{"compound": "CH2NH2* on Ru(10-11)", "method": "r2SCAN+rVV10//rev-vdW-DF2", "remark": "the same calculation in rev-vdW-DF2 missed its lab check", "formation energy (gas-phase references: CH4, NH3, H2) [eV]": -0.15}
{"compound": "Cl on O's site in amorphous InGaZnO4 (cooled at 3 K/ps)", "system": "at an O site originally bonded to Ga at 1.85 Å, Zn at 1.96 Å, In at 2.16 Å, In at 2.38 Å, Fermi level at the conduction band minimum, against ½Cl2 and ½O2", "method": "HSE06 (relaxed in HSE06)", "remark": "a learned potential made the glass; not checked against measurements; one site in one model", "formation energy at charge +1 [eV]": 3.08, "formation energy at charge -1 [eV]": 4.49}